We ran GGA-PBE on a neutral Si vacancy in Pt2Si (I4/mmm) (24-atom cell) and found that its average outward relaxation of the first-neighbor shell around the defect is -0.035 Å and its maximum change in position of a host atom is 0.035 Å.
We ran GGA-PBEsol on a neutral Se vacancy defect (Vac(Se)) (next to 2 Ga and 4 In) in InGaSe2 (P4/mmm) (32 atoms per supercell) and found that its average outward relaxation of the first-neighbor shell around the defect is -0.335 Å and its maximum change in position of a host atom is 1.329 Å.
We ran GGA-PBEsol on a neutral Zn vacancy defect (Vac(Zn)) in Be3ZnO3Se (Pm) (32 atoms per supercell) and found that its average outward relaxation of the first-neighbor shell around the defect is 0.136 Å and its maximum change in position of a host atom is 0.303 Å.
We ran DFT-LDA on a neutral Ge vacancy defect (Vac(Ge)) in TiSi2-type TiGe2 (36 atoms per supercell) and found that its average outward relaxation of the first-neighbor shell around the defect is -0.056 Å and its maximum change in position of a host atom is 0.211 Å.
We ran PBE+D3(BJ) on a neutral S vacancy defect (Vac(S)) (next to 3 Ta) in FeTaS4 (P-6m2) (24 atoms per supercell) and found that its average outward relaxation of the first-neighbor shell around the defect is 0.142 Å and its maximum change in position of a host atom is 0.289 Å.
We ran GGA-PBE on a neutral C vacancy defect (Vac(C)) (site 5 of 6) in PbSi5C6 (P3m1) (36 atoms per supercell) and found that its average outward relaxation of the first-neighbor shell around the defect is -0.027 Å and its maximum change in position of a host atom is 0.233 Å.
We ran GGA-PBEsol on a neutral P antisite on the As site (P(As)) (site 4 of 4) in Al5PAs4 (Cm) (30 atoms per supercell) and found that its average outward relaxation of the first-neighbor shell around the defect is -0.064 Å and its maximum change in position of a host atom is 0.067 Å.
We ran GGA-PBEsol on a neutral Al vacancy defect (Vac(Al)) in LiAlH4 (Cmm2) (48-atom simulation cell, +0.75% equibiaxial strain parallel to (110)) and found that its average outward relaxation of the first-neighbor shell around the defect is -0.656 Å and its maximum change in position of a host atom is 0.671 Å.
We ran r2SCAN meta-GGA on a neutral O vacancy defect (Vac(O)) in cuprite-type Au2O (24 atoms per supercell) and found that its average outward relaxation of the first-neighbor shell around the defect is -0.364 Å and its maximum change in position of a host atom is 0.364 Å.
We ran GGA-PBEsol on a neutral Ti vacancy defect (Vac(Ti)) in C49 TiSi2 (30 atoms per supercell) and found that its average outward relaxation of the first-neighbor shell around the defect is -0.093 Å and its maximum change in position of a host atom is 0.173 Å.
When a neutral Hf vacancy defect (Vac(Hf)) in SrHfSb2Te2 (Pmm2) ((100) biaxial strain ε = -0.75% (indexed on the ordered crystal's axes), 24 atoms per cell) is calculated with GGA-PBEsol, the average outward relaxation of the first-neighbor shell around the defect is 0.023 Å and the maximum change in position of a host atom is 0.263 Å.
We ran r2SCAN meta-GGA on a neutral Mo-on-W antisite (site 2 of 2) in W2MoN3 (Amm2) (30-atom cell) and found that its average outward relaxation of the first-neighbor shell around the defect is 0.032 Å and its maximum change in position of a host atom is 0.040 Å.
When a neutral O vacancy defect (Vac(O)) (next to 2 Mg and 2 Zn) in MgZnO2 (C2) (36 atoms per supercell) is calculated with GGA-PBEsol, the average outward relaxation of the first-neighbor shell around the defect is -0.085 Å and the maximum change in position of a host atom is 0.200 Å.
We ran GGA-PBEsol on a neutral Cu vacancy defect (Vac(Cu)) in CuCr2S4 (I41/amd) (28 atoms per supercell) and found that its average outward relaxation of the first-neighbor shell around the defect is -0.078 Å and its maximum change in position of a host atom is 0.112 Å.
When a neutral Li vacancy (site 3 of 4) in NaLiS2 (P3m1) (48-atom cell) is calculated with GGA-PBE, the average outward relaxation of the first-neighbor shell around the defect is 0.129 Å and the maximum change in position of a host atom is 0.159 Å.
We ran r2SCAN meta-GGA on a neutral Si antisite on the C site (Si(C)) (next to 3 Nb and 1 Si) in NbSiC2 (R3m) (28 atoms per supercell) and found that its average outward relaxation of the first-neighbor shell around the defect is 0.330 Å and its maximum change in position of a host atom is 0.714 Å.